Calculated properties

Compound & Symmetry & System & Theory & Result \\
\hline
SrScNiAs2 & I-4m2 & - & PBEsol & lowest optical phonon at the zone centre (negative if imaginary) 96.95 cm⁻¹ \\
WMoC₂ & No. 174 & - & r2SCAN+SOC & volume 11 Å³/atom \\
TaVNi6 & Cmmm & +2% uniaxial strain along [100] & LDA (VWN) & calculated band gap 0.0 eV \\
GaAlB₂AsP₃ & No. 6 & - & HSE06 & highest zone-centre vibration of the computed cell 731.4 cm⁻¹; energy of mixing from GaAlB2P4 and GaAlB2As4 in the Pm structure -32.87 meV/atom \\